Computed values

Calculations on As on the O site (AsO) in monoclinic HfO2 (on the O site with 3 Hf neighbours at a mean 2.08 Å, net spin 0 μB at charge +7 and 1 μB at charge +6) with HISS (remark: it has rearranged away from the named sites; one charge is never the lowest (negative U); an unsure charge correction; the carrier changes its orbital on the way; one vibration describes it poorly; from an extrapolated curve; such barriers missed their lab check, and real ones can be far lower) yield a classical barrier for electron capture at charge state +7 (configuration-coordinate diagram) of 0.24 eV. With DFT-HSE06, we obtain for Na at an interstitial site (Na_i) in low quartz (SiO2) (net spin 0 μB at charge +1 and 1 μB at charge 0) (remark: one charge is never the lowest (negative U); one vibration describes it poorly; from an extrapolated curve; such barriers missed their lab check, and real ones can be far lower) a classical barrier for electron capture at charge state +1 (configuration-coordinate diagram) of 0.60 eV, a Marcus electron-capture barrier, q = +1 of 0.55 eV and a Marcus barrier for hole capture in charge state 0 of 1.62 eV. With DFT-r2SCAN, we obtain for Ca on Zr's site in monoclinic ZrO2 (space group P21/c) (net spin 1 μB at charge -1 and 0 μB at charge -2) (remark: one charge is never the lowest (negative U); the host also self-traps holes; from an extrapolated curve; such barriers missed their lab check, and real ones can be far lower) a ΔEb for hole capture, q = -2 (classical, from potential energy curves along the configuration coordinate) of 0.07 eV and a Marcus barrier for hole capture in charge state -2 of 0.10 eV. Calculations on Rh at an interstitial site (Rh_i) in beta-Si3N4 (net spin 1 μB at charge +2 and 2 μB at charge +1) with HISS (remark: a lower electronic state was found; such barriers missed their lab check, and real ones can be far lower) yield a ΔEb for hole capture, q = +1 (classical, from potential energy curves along the configuration coordinate) of 0.01 eV and a Marcus barrier for hole capture in charge state +1 of 0.01 eV.